According to HSE06 on r2SCAN geometries, an O atom (bonded to 1 In and 3 Zn; 3.27 Å from the defect) at an O vacancy (charge +2; the missing O was bonded to 1 In and 3 Zn; nearest metals Zn at 2.2 Å, In at 2.3 Å, Zn at 2.3 Å, Zn at 2.9 Å and Zn at 3.7 Å) in amorphous In-Ga-Zn oxide (In:Ga:Zn = 5:1:6) (remark: such values missed their lab check; a learned potential made the glass; includes a lasting rearrangement of the glass) has a ¹⁷O quadrupole coupling constant (C_Q) of -2.39 MHz.

According to LAK on r2SCAN geometries, an O atom (bonded to 1 In, 1 Ga and 1 Zn; 3.11 Å from the defect) at an O vacancy holding two H (charge 0; as two H on metals; the missing O was bonded to 4 Zn; nearest metals Zn at 1.8 Å, Zn at 2.1 Å, Zn at 2.4 Å, Zn at 2.8 Å and Ga at 3.4 Å) in amorphous mixed oxide of indium, gallium and zinc in the atomic proportions 1:3:6 (remark: such values missed their lab check; a learned potential made the glass) has a ¹⁷O quadrupole coupling constant (C_Q) of 3.13 MHz.

At the HSE06 on r2SCAN geometries level, an O atom (bonded to 1 In and 2 Ga; 2.80 Å from the defect) at an O vacancy holding one H (charge +1; as H on metal; the missing O was bonded to 1 In and 2 Ga; nearest metals Ga at 1.7 Å, In at 2.1 Å, Ga at 2.3 Å, Ga at 3.2 Å and Ga at 3.4 Å) in amorphous In-Ga mixed oxide with a molar In-to-Ga ratio of 1:5 (remark: such values missed their lab check; a learned potential made the glass) shows a ¹⁷O quadrupole coupling constant (C_Q) of 5.46 MHz.

According to LAK on r2SCAN geometries, an O atom (bonded to 1 In and 2 Ga at 1.82 to 2.18 Å) in amorphous In-Ga-Zn oxide (In:Ga:Zn = 1:2:1) (defect-free, quenched sample 5) (remark: such values missed their lab check; a learned potential made the glass) has a ¹⁷O quadrupole coupling constant (C_Q) of 4.71 MHz.